Simulation summary

## orthorhombic La4N2S3 [Pnnm], 300 K
r2SCAN results
median speed of the phonons responsible for heat conduction along the easiest heat-flow direction: 2.0 km s⁻¹
median relaxation time τ of the heat carriers in the direction of maximum thermal conductivity: 9.1 ps

## rhombohedral InP2S6 [R3], 600 K
r2SCAN+rVV10 results
median speed of the phonons responsible for heat conduction along the easiest heat-flow direction: 1.9 km s⁻¹
median relaxation time τ of the heat carriers in the direction of maximum thermal conductivity: 7.2 ps